Co2MnGe in P4/mmm, no. 123, Si_Ge center, 12.5% Si by PBEsol+DMFT -> max. long-lived d moment (PM state) 3.359 μB, maximum equal-time d-shell moment 3.547 μB
RhIrNb2 in P4/mmm, no. 123 by PBEsol+DMFT -> max. long-lived d moment (PM state) 0.143 μB, maximum equal-time d-shell moment 1.723 μB
MnB in Cmcm, no. 63, Re_Mn center, 1 in 12 by PBEsol+DMFT -> max. long-lived d moment (PM state) 1.446 μB, maximum equal-time d-shell moment 2.337 μB
VIrCoGa in F-43m, Pt substituting for Co, 1 in 8 by PBEsol+DMFT -> max. long-lived d moment (PM state) 1.389 μB, maximum equal-time d-shell moment 1.910 μB
NbScSi in P4/nmm, no. 129, (001) face, 14.6 Å film by PBEsol+DMFT -> max. long-lived d moment (PM state) 0.059 μB, maximum equal-time d-shell moment 1.717 μB, quasiparticle mass enhancement factor m*/m_b 1.030
Fe4Cs2SbP3 in Amm2, no. 38 by PBEsol+DMFT -> max. long-lived d moment (PM state) 0.476 μB, maximum equal-time d-shell moment 1.779 μB, quasiparticle mass enhancement factor m*/m_b 1.585
PdNiSn4 in P4/mmm by PBEsol+DMFT -> max. long-lived d moment (PM state) 0.058 μB, maximum equal-time d-shell moment 0.961 μB, quasiparticle mass enhancement factor m*/m_b 1.082
Ca2FeSbO6 in P21/c by PBEsol+DMFT (remark: not the ground state) -> max. long-lived d moment (PM state) 4.701 μB, maximum equal-time d-shell moment 4.729 μB
NbBiMnO5 in P1, no. 1, Cd_Bi center, 1 in 4 by PBEsol+DMFT -> max. long-lived d moment (PM state) 4.835 μB, maximum equal-time d-shell moment 4.852 μB
CoNiCu2 in P2/m, Zn substituting for Cu (next to 2 Co, 6 Cu and 4 Ni), 12.5% Zn by PBEsol+DMFT -> max. long-lived d moment (PM state) 1.125 μB, maximum equal-time d-shell moment 1.663 μB
Mn4HfSc in F-43m, no. 216, vanadium dopant on a manganese site, 1 in 16 by PBEsol+DMFT -> max. long-lived d moment (PM state) 0.692 μB, maximum equal-time d-shell moment 2.153 μB
RhIr2Mg6 in P-3m1, no. 164, (0001) face, 8.4 Å film by PBEsol+DMFT -> max. long-lived d moment (PM state) 0.039 μB, maximum equal-time d-shell moment 0.890 μB, quasiparticle mass enhancement factor m*/m_b 1.015
CrI3 in P-31m, neutral H interstitial, 24-atom cell by PBEsol+DMFT -> max. long-lived d moment (PM state) 3.533 μB, maximum equal-time d-shell moment 3.692 μB
CaNbO3 in R-3m by PBEsol+DMFT -> max. long-lived d moment (PM state) 0.189 μB, maximum equal-time d-shell moment 1.489 μB, quasiparticle mass enhancement factor m*/m_b 1.205
IrCo6Pt in Pmmm, neutral Co-on-Ir antisite, 32-atom cell by PBEsol+DMFT -> max. long-lived d moment (PM state) 1.010 μB, maximum equal-time d-shell moment 1.687 μB
AlMn8CrTa2 in P3m1, no. 156, V_Mn× center (next to 3 Al, 6 Mn and 3 Ta), 36-atom cell by PBEsol+DMFT -> max. long-lived d moment (PM state) 2.727 μB, maximum equal-time d-shell moment 3.262 μB
scheelite-type MoCaO4, As_O center, 1 in 16 by PBEsol+DMFT -> max. long-lived d moment (PM state) 0.286 μB, maximum equal-time d-shell moment 1.642 μB
Al2MgO4 spinel, Ti_Mg center, 1 in 8 by PBEsol+DMFT -> max. long-lived d moment (PM state) 1.948 μB, maximum equal-time d-shell moment 2.046 μB
NbW3Al2N6 in R3, C substituting for N (site 3 of 4), 16.7% C by PBEsol+DMFT -> max. long-lived d moment (PM state) 0.038 μB, maximum equal-time d-shell moment 1.575 μB
CuCo4, (110) thin film, about 12 Å thick ({210} on the underlying cubic axes) by PBEsol+DMFT -> max. long-lived d moment (PM state) 1.633 μB, maximum equal-time d-shell moment 1.874 μB, quasiparticle mass enhancement factor m*/m_b 3.562
Pt5CrP in P4/mmm, no. 123, V_Pt× center (11-fold site), 28-atom cell by PBEsol+DMFT -> max. long-lived d moment (PM state) 3.724 μB, maximum equal-time d-shell moment 3.921 μB
Ni4SrO8 in R-3m, no. 166 by PBEsol+DMFT -> max. long-lived d moment (PM state) 1.682 μB, maximum equal-time d-shell moment 1.775 μB
Ga2Co4MnV in R-3m, no. 166, Co_V× center, 32-atom cell by PBEsol+DMFT -> max. long-lived d moment (PM state) 3.435 μB, maximum equal-time d-shell moment 3.616 μB
CrCs4S4 in I-42m, no. 121 by PBEsol+DMFT -> max. long-lived d moment (PM state) 2.069 μB, maximum equal-time d-shell moment 2.523 μB